Si-N bond-breaking reaction in wet etching of silicon nitride (modeled as a Si(NHSiH₃)(NH₂)₂-NHSiH₃ cluster) by aqueous HF₂⁻ with NH₄⁺, 3 further explicit waters, etchant at 1 mol/L, its parts already together, associative path | ωB97M-V/SMD//B3LYP-D4 (remark: this method missed its lab check; the change with temperature is unreliable; probably overstates the barrier, as another protonated group would leave first; ωB97M-V's Si-N barriers are far below those from measured etch rates) | Gibbs free energy barrier at 80 °C (largest rise from the reactants or any preceding minimum) 46.1 kJ/mol | log10 k (Eyring, per bond, k in s⁻¹, 80 °C, 1 M preassociated etchant) 6.0
tetragonal ZrSiO₄ (zirconium orthosilicate) [No. 141], yttrium–yttrium complex (Y_Zr–Y_Zr), in its lowest form at each charge | HSEsol (remark: not checked against measurements) | relaxation volume ΔV_rel of the -1 charge state, Fermi energy at the valence band edge 16.7 Å3 | defect relaxation volume in charge state -1 at EF = E_CBM 12.6 Å3
rhombohedral lanthanum aluminum oxide [No. 167], silver incorporated on the aluminum sublattice | r2SCAN | silver Bader net charge at a total defect charge of +2 1.56 e | silver Bader net charge at a total defect charge of +1 1.42 e | silver Bader net charge at a total defect charge of 0 1.27 e | silver Bader net charge at a total defect charge of -1 1.01 e | silver Bader net charge at a total defect charge of -2 0.62 e
a (100) superlattice of anatase TiO2 and SnO2, 2 and 2 cation planes in turn, stress-free, space group Pmna, the ideal anatase cell's axes, single domain at 0 K and fixed strain | LDA (remark: the same calculation in r2SCAN+rVV10 missed its lab check) | mean static relative permittivity 27.1 | out-of-plane static relative permittivity 17.6 | zero-frequency relative permittivity along a 17.6 | static relative permittivity along the b axis 47.2 | static dielectric tensor component εcc 16.6
2H-aluminum nitride, silicon–boron complex (Si_Al–B_Al), charge 0, spin 1/2, about C1 symmetry, nucleus: N with 1 B at 1.59 Å and 3 Al at 1.90 to 1.92 Å, 1.59 Å from the atom with the most spin | PBEsol on HSE06 geometries | a_iso(¹⁴N) 14.5 MHz | ¹⁴N dipolar HFCC A_dip (A∥ = A_iso + 2A_dip) 1.81 MHz | ¹⁴N nuclear quadrupole coupling constant 1.36 MHz | ∫(ρ↑ − ρ↓) dV over the atom's Voronoi cell 0.047 electrons
(111) face of bare iridium, ordered monolayer of the phosphonic acid C18H39O3P (R-PO(OH)2 → RPO3H* + ½ H2, R = octadecyl), 4.49 molecules per nm², 2 per cell | rev-vdW-DF2 (remark: not checked against measurements; a thicker slab probably binds a little more strongly; a proton has passed between the heads, so the equation gives their average form) | reaction energy per molecule relative to the uncoated surface and gas-phase molecules (negative = favorable) -2.64 eV | monolayer formation energy per unit area from the uncoated surface and the gas (negative if favourable) -11.9 eV/nm²
reaction Ni(EtCp)2* → Ni(EtCp)* + (EtCp)* on Al/Ni-terminated NiAl(110) precovered with 1.8 CH3CH(CH2)CH3 per nm², 1.64 nm² cell | harmonic transition-state theory on optB88-vdW//rev-vdW-DF2 (remark: the same calculation in rev-vdW-DF2 missed its lab check on clean surfaces' barriers; DFT didn't follow the whole path; may be too fast, as any rise to the separated fragments isn't counted) | log10(k1/s⁻¹), forward step, T = 200 °C 4.4 | log10(k1/s⁻¹), forward step, T = 300 °C 5.9 | log10(k1/s⁻¹), forward step, T = 400 °C 7.0 | base-10 logarithm of the reaction probability per incident gas molecule at 300 °C, if not blocked by the layer -1.4
TiSi₂(131) surface step SiIN(CH₃)₂(ad) → SiN(CH₃)₂(ad) + I(ad) (Strukturbericht C54, Si/Ti-terminated, cell edges a < b < c) | harmonic transition-state theory on rev-vdW-DF2 (remark: this method missed its lab check on barriers) | log₁₀(k_−1/s⁻¹), reverse step, per site with θ = 1 for each reacting adsorbate, T = 300 °C 5.9
W(110): C₂H₆* → 2 CH₃* | harmonic transition-state theory on RPBE//rev-vdW-DF2 (remark: only an estimate, as no saddle converged; the reactant is unbound in this method, so this means little) | log10(k1/s⁻¹), forward step, T = 200 °C -0.3 | log10(k1/s⁻¹), forward step, T = 300 °C 2.0 | log10(k1/s⁻¹), forward step, T = 400 °C 3.7
the aqueous conversion of [Ce(C2H6O7P2)(OH)(H2O)5]⁺ (dodecahedral, singlet, ligand bound by 2 phosphoryl O, protonated at alcohol O and phosphoryl O ×2) to [Ce(C2H5O7P2)(H2O)7]⁺ (tricapped trigonal prismatic, singlet, ligand bound by 2 phosphoryl O, protonated at alcohol O and phosphoryl O), balanced by liquid water; ligand, in any protonation state: 1-hydroxyethane-1,1-diphosphonate | LC-ωPBE-D3(BJ)/SMD//B3LYP-D4 with no outer waters (remark: not checked against measurements) | change in standard Gibbs free energy at 25 °C 30.2 kJ/mol
rutile SnO2 [P42/mnm], S on O's site, net spin 1 μB at charge +1 and 0 μB at charge 0 | r2SCAN (remark: one charge is never the lowest (negative U); such values missed their lab check) | effective phonon frequency ħΩ for charge state +1 in the +1/0 configuration coordinate diagram 21 meV | Franck–Condon shift dFC in charge state 0, from the geometry of charge state +1 0.77 eV | Huang–Rhys factor in charge state 0, starting from the geometry of charge state +1 27 | effective phonon frequency ħΩ for charge state 0 in the +1/0 configuration coordinate diagram 21 meV | emission FWHM at 0 K for electron capture in charge state +1 0.42 eV
Si-O bond breaking by H2O in the water-solvated Si(OH)F₂-OSiH₃ cluster model of SiO₂, no further explicit waters, etchant at 1 mol/L, associative path | LC-ωPBE-D3(BJ)/SMD//B3LYP-D4 (remark: this method missed its lab check) | Gibbs free energy barrier at 25 °C (largest rise from the reactants or any preceding minimum) 118.7 kJ/mol | lg(k/s⁻¹) per bond from Eyring theory in pure H2O at 25 °C -8.0
amorphous multicomponent oxide with In, Ga and Zn cations in a mole ratio of 4:1:1, O atom (bonded to 2 In, 1 Ga and 1 Zn; 3.01 Å from the defect) at interstitial H (charge -1; as a hydroxyl; nearest metals Ga at 2.5 Å, Ga at 2.5 Å, In at 2.6 Å, In at 2.7 Å and In at 2.8 Å) | r2SCAN (remark: such values missed their lab check; a learned potential made the glass; the structure isn't a minimum in HSE06; metals trap two of the electrons, and in HSE06 such forms are almost never as stable as charge +1) | oxygen-17 quadrupolar coupling C_Q -0.92 MHz | asymmetry ηQ of the quadrupole coupling tensor 0.43
HCOOH* + Cl* → HCOO* + HCl* on Rh(211) (5.6 Cl/nm² precoverage), 1.07 nm² cell | harmonic transition-state theory on RPBE//rev-vdW-DF2 (remark: the saddle has no imaginary mode on a rigid slab) | log10 of the forward reaction rate per site in s⁻¹ at unit coverages and 200 °C 5.2 | log10 of the forward reaction rate per site in s⁻¹ at unit coverages and 300 °C 6.3 | log10 of the forward reaction rate per site in s⁻¹ at unit coverages and 400 °C 7.1 | log₁₀(k_−1/s⁻¹), reverse step, per site with θ = 1 for each reacting adsorbate, T = 300 °C 11.3
planar-constrained layered-hexagonal ZnO:Se (Se on 2.08% of anion sites), stress-free, Zn48O47Se cell | HSE06 on r²SCAN+rVV10 geometries (remark: this method missed its lab check) | computed band gap Eg (counting any defect levels) 2.16 eV
TaCl₅ on fluorinated rutile TiO₂(110) (5.2 terminal F and 5.2 bridging F per nm²), coverage 0.87 per nm², intact | r²SCAN+rVV10 (remark: the surface is metastable, as it has a lower form) | net Bader charge of the adsorbate 0.04 e | adsorption-induced vacuum level shift 0.44 eV
gaseous Si(NMe2)(OEt), name: (dimethylamido)(ethoxo)silicon | binary-encounter-Bethe (BEB) theory on G0W0 levels//ωB97X-D3(BJ) (remark: this method missed its lab check) | peak value of the total electron ionisation cross-section Q_ion 19.6 Å²
In-Zn-O in the amorphous phase (In:Zn at. ratio 1:1), O atom (of those within 4 Å) whose 1s level changes most at an O vacancy holding one H (charge -1; with two electrons trapped on metals) | LAK on r²SCAN geometries (remark: such values missed their lab check; a learned potential made the glass; most sites may ionize in a larger cell; some sites aren't minima in HSE06; most sites are probably less stable than at charge +1) | 18-site mean of the magnitude of C_Q = eQV_zz/h for O-17 2.86 MHz | min abs(C_Q) of ¹⁷O over 18 sites 1.77 MHz | ¹⁷O C_Q magnitude (max of 18 sites) 4.46 MHz | 1σ width of the distribution of oxygen-17 quadrupolar coupling (C_Q) magnitudes over 18 sites 0.69 MHz | mean magnitude of the ¹⁷O quadrupolar coupling constant C_Q over the 8 sites coordinated by 2 In and 2 Zn 2.72 MHz | mean magnitude of the ¹⁷O quadrupolar coupling constant C_Q over the 3 sites coordinated by 3 In and 1 Zn 2.51 MHz
Ge(001)-(2×1):H surface, apart from the reacting sites, reaction GeH3Cl(g) → GeH3* + Cl* (dissociative adsorption) at the two atoms of one dimer (bare Ge and bare Ge), 2.56 nm² cell | RPBE//r²SCAN+rVV10 (remark: not checked against measurements) | precursor-state adsorption energy before reaction (negative = bound) 0.17 eV | ΔE_rxn from the separated reactants to the product -1.22 eV
cubic ordered Ga₀.₇₅Al₀.₂₅P [No. 215], hydrogen incorporated on the phosphorus sublattice, an ordered alloy | G0W0@r²SCAN + r²SCAN relaxation energies (remark: a charge may not be stable; not converged with the cell's size; not checked against measurements) | E(0/-1) - E_VBM 1.90 eV | E(-1/-2) - E_VBM 1.94 eV
BF₃ on freestanding 1L-WS₂, coverage 0.72 per nm², intact | r²SCAN+rVV10 (remark: not checked against measurements) | energy of adsorption, negative when adsorption is favorable -0.26 eV
tetragonal strontium titanium oxide [No. 140], technetium incorporated on the titanium sublattice, charge -1, spin 1, about C2h symmetry, nucleus: O with 2 Ti at 1.91 to 2.00 Å and 2 Sr at 2.65 to 2.71 Å, 4.42 Å from the atom with the most spin, mean of 4 alike | DD-PBE0 on HSE06 geometries (remark: some of the distortion may be the host's own) | isotropic ¹⁷O HFCC -0.53 MHz | ¹⁷O dipolar hyperfine coupling T (A∥ = a_iso + 2T) -0.35 MHz | oxygen-17 quadrupole coupling constant (QCC) -0.95 MHz | ∫(ρ↑ − ρ↓) dV over the atom's Voronoi cell 0.002 electrons
hydroxylated bixbyite In2O3(111), with 3.4 bridging OH per nm², surface In atom (bonded to 5 O, and to F of the adsorbate; 1.4 Å below the adsorbate-free surface's top heavy atom; one of 2 alike) beside reacted MoF6 (split into F5MoO (with O from the slab, on In) and F (on In)), coverage 0.56 per nm² | PBEsol ΔSCF on r²SCAN+rVV10 geometries (remark: its lab check passed, but had no case like this; other products may be lower) | In 3d5/2 binding energy shift relative to the substrate peak 0.48 eV
clean (0001) surface of ruthenium, C atom (bonded to 2 H, O and C; one of 3 alike) of intact adsorbed (3-aminopropyl)triethoxysilane, coverage 0.63 per nm² | r²SCAN ΔSCF on r²SCAN+rVV10 geometries (remark: not checked against measurements) | core-level C 1s binding-energy shift (relative to C bonded to 2 H, O and C in gaseous APTES, after adding the adsorbate-free surface's work function) -0.19 eV | initial-state part of the C 1s shift (relative to C bonded to 2 H, O and C in gaseous APTES, after adding the adsorbate-free surface's work function) 2.16 eV | final-state (screening) part of the C 1s shift (relative to C bonded to 2 H, O and C in gaseous APTES, after adding the adsorbate-free surface's work function) -2.35 eV